Calculated properties

Compound & Case & Method & Remark & Result \\
\hline
amorphous Al2O3 on amorphous InGaZn4O7 & O atom (bonded to 3 Zn at 2.00 to 2.07 Å and 1 In at 2.17 Å; 6.0 Å from the defect's centre; 6.9 Å into the amorphous InGaZn4O7 from the interface) at N on O's site with added H (charge +3; spin moment 1 μB; 5.8 Å into the amorphous InGaZn4O7 from the interface) in a stack & r2SCAN ΔSCF on HSE06 geometries & atoms' shifts narrowly missed their lab check; one small model of the interface; the mean of any spin-split line; includes a wider rearrangement of the stack; atoms move off their sites & O 1s binding energy shift with respect to the same atom without the defect 0.62 eV \\
a-InGaZnO₄ obtained at a quenching rate of 3 K ps⁻¹ & O atom (neighbours Ga at 1.87 Å (which has 3 O), Ga at 1.89 Å (4 O), Zn at 2.05 Å (4 O); 2.21 Å from the defect) at an O vacancy holding one H (charge -1; as H on metal; the missing O was bonded to 1 In, 1 Ga and 1 Zn; nearest metals Zn at 1.7 Å, In at 2.0 Å, Ga at 2.6 Å, Ga at 3.4 Å and Ga at 3.6 Å) & HSE06 ΔSCF on r2SCAN geometries & not checked against measurements; a learned potential made the glass; metals trap two of the electrons, and in HSE06 such forms are almost never as stable as charge +1; without the cell's charged background, about 0.2 eV higher per unit of positive charge & O 1s chemical shift in binding energy, referenced to the average of all O sites in the defect-free film -0.30 eV \\
amorphous Al2O3 between W(110) electrodes with 6.2 more O per nm² & O atom (bonded to 3 Al at 1.70 to 1.86 Å; 2.7 Å from the defect's centre; 3.3 Å into the amorphous Al2O3 from the electrode's outer plane) at interstitial O (1.4 Å outside the electrode's outer plane) in a stack & r2SCAN ΔSCF & atoms' shifts narrowly missed their lab check; one small model of the interface; the stack has a lower, rebuilt form; the shift's zero is unsure by a few tenths of an eV & shift in the oxygen 1s core-electron binding energy from its mean between 3 and 5.5 Å from the metal in defect-free amorphous Al₂O₃ -0.36 eV \\
bare zinc-blende ZnS(110) & O atom (bonded to C, and to Zn of the surface; accepting an H bond from O) of intact adsorbed acetylacetone (enol), areal coverage of 0.82 per square nanometer & r2SCAN ΔSCF on r2SCAN+rVV10 geometries & not checked against measurements; less sure, as electrons probably drifted into a level that the hole pulls down & O 1s binding energy shift relative to O bonded to C in gas-phase acetylacetone 0.51 eV; screening (final-state) part of the O 1s binding-energy shift vs. O bonded to C in gas-phase acetylacetone -1.52 eV \\
baddeleyite-type hafnium oxide & Ti_{Hf}-Lu_{Hf} associate, charge -1, atom: O with 1 Ti at 1.83 Å, 1 Hf at 2.15 Å and 1 Lu at 2.21 Å, 1.8 Å from the defect & PBEsol ΔSCF on r2SCAN geometries & such values missed their lab check & O 1s XPS chemical shift vs. the equivalent site in the defect-free crystal -0.20 eV; O 1s binding energy minus its site-averaged value in the defect-free lattice -0.43 eV \\
amorphous In-Ga-Zn oxide (In:Ga:Zn = 1:1:2) & O atom (neighbours Ga at 1.82 Å (which has 4 O), Zn at 1.93 Å (4 O), Ga at 1.93 Å (4 O); 2.91 Å from the defect) at an O vacancy (charge 0; the missing O was bonded to 2 In and 1 Ga; nearest metals Ga at 1.5 Å, In at 1.7 Å, In at 2.2 Å, Ga at 3.3 Å and Ga at 3.5 Å) & LAK ΔSCF on r2SCAN geometries & not checked against measurements; a learned potential made the glass & O 1s chemical shift in binding energy, referenced to the average of all O sites in the defect-free film 0.20 eV \\
Mo(110)/m-HfO₂(010)/Mo(110) stack with 5.6 extra O atoms per nm² & O atom (bonded to 2 Hf at 2.00 to 2.07 Å and 1 Mo at 2.20 Å; 2.8 Å from the defect's centre; 2.0 Å into the monoclinic HfO2(010) from the electrode's outer plane) at Si on Mo's site (0.4 Å into the electrode from the electrode's outer plane) in a stack & PBEsol ΔSCF on r2SCAN geometries & atoms' shifts narrowly missed their lab check; one small model of the interface; includes a wider rearrangement of the stack & O 1s binding energy shift with respect to the same atom without the defect -0.26 eV; contribution of initial-state effects to the oxygen 1s XPS shift compared with the same atom without the defect -0.35 eV; contribution of final-state screening to the oxygen 1s XPS shift compared with the same atom without the defect 0.09 eV \\
a-In–Ga–Zn–O with cation ratio In:Ga:Zn = 2:1:2 & O atom (neighbours Ga at 1.86 Å (which has 5 O), Zn at 2.01 Å (4 O), In at 2.08 Å (5 O)), defect-free quenched configuration #5 & r2SCAN ΔSCF & not checked against measurements; a learned potential made the glass & O 1s chemical shift in binding energy, referenced to the average of all O sites in the defect-free film -0.17 eV \\
α-cristobalite SiO2(101) with 4.9 single silanols per nm² & O atom (in C3H9O4Si; bonded to C and Si; accepting an H bond from O) of the adsorbed product of the step O-SiHMe(OEt)* + O3 → O-SiH(OEt)(OOOMe)* (earlier: SiHMe(OEt)2 binds at O-H and loses OEt as EtOH), coverage 0.61 per nm² & HSE06 ΔSCF on r2SCAN+rVV10 geometries & not checked against measurements; the product may have lower forms & core-level O 1s binding-energy shift (relative to O bonded to C and Si in gaseous SiHMe(OEt)2) 0.54 eV \\
HfO₂ on InGa₃Zn₂O₈ (both amorphous) & O atom (bonded to 1 H at 0.97 Å and 2 Ga at 1.91 to 1.98 Å; bonded to the added H; 3.5 Å into the amorphous InGa3Zn2O8 from the interface) at an O vacancy with added 2 H (charge +2; 5.9 Å into the amorphous InGa3Zn2O8 from the interface) in a stack & PBEsol ΔSCF on HSE06 geometries & atoms' shifts narrowly missed their lab check; one small model of the interface; includes a wider rearrangement of the stack; atoms move off their sites; the passivant doesn't stay bonded at the defect & O 1s BE shift (reference: mean peak position inside the amorphous InGa₃Zn₂O₈, defect absent) 1.36 eV; O 1s core-level shift in the initial-state approximation, relative to the average for atoms inside the amorphous InGa₃Zn₂O₈ in the absence of the defect 0.62 eV; O 1s final-state shift, referenced to the mean peak position in the interior of the pristine amorphous InGa₃Zn₂O₈ 0.74 eV \\
orthorhombic Hf₀.₅Zr₀.₅O₂(100) film on an amorphous SiO₂ substrate & O atom (bonded to 1 Si at 1.64 Å, 1 Zr at 2.18 Å and 1 Hf at 2.27 Å; 2.9 Å from the defect's centre; 0.1 Å into the orthorhombic Hf0.5Zr0.5O2 from the interface) at an O vacancy with added Cl (charge -1; 0.1 Å into the amorphous SiO2 from the interface) in a stack & PBEsol ΔSCF on HSE06 geometries & atoms' shifts narrowly missed their lab check; one small model of the interface; the alloy is an ordered stand-in; includes a wider rearrangement of the stack; atoms move off their sites & ΔE_B(O 1s) relative to the mean defect-free o-Hf₀.₅Zr₀.₅O₂ line 0.36 eV; ground-state part of the O 1s core-level binding-energy shift vs. the average line in pristine orthorhombic Hf₀.₅Zr₀.₅O₂ -0.25 eV; O 1s final-state shift relative to the mean line of the defect-free orthorhombic Hf₀.₅Zr₀.₅O₂ interior 0.61 eV \\
Al₂O₃-on-Al₀.₂₅Ga₀.₇₅N heterostructure with (0001) substrate orientation & O atom (bonded to 3 Al at 1.71 to 1.86 Å; 5.0 Å from the defect's centre; 5.1 Å into the amorphous Al2O3 from the interface at the Ga face (0001) of Al0.25Ga0.75N) at an O vacancy (charge 0; 3.6 Å into the amorphous Al2O3 from the interface at the Ga face (0001) of Al0.25Ga0.75N) in a stack & HSE06 ΔSCF & atoms' shifts narrowly missed their lab check; one small model of the interface; the glass has partly ordered & O 1s BE shift (reference: mean peak position inside the amorphous Al₂O₃, defect absent) -0.45 eV \\